First-principles data

Task: estimate the r2SCAN+rVV10 result for (H₃O)₂SnF₆·2H₂O in No. 14.
Answer: electron occupation of the 5s subshell per tin atom 0.5, mean energy of the filled tin 5s states measured from the valence band edge -5.59 eV, electron occupation of the 5p subshell per tin atom 0.7, mean energy of the filled tin 5p states measured from the valence band edge -3.25 eV, electron occupation of the 2p subshell per oxygen atom 5.0 and mean energy of the filled oxygen 2p states measured from the valence band edge -3.23 eV